Calculated properties

interstitial C near the interfaces of SiO2 on 4H-SiC(0001) and (000-1) (6.1 Å into the 4H-SiC from interface 2, the C face, (000-1), of 4H-SiC against SiO2, bonded to 1 C + 2 Si at charge +2, bonded to 4 Si at charge -2) was studied in HISS (remark: one site in one model; a lower state of another sort isn't counted; the same calculation in HSE06 missed its lab check), where its Et − Ev (+2/+1), 4H-SiC equals 0.95 eV.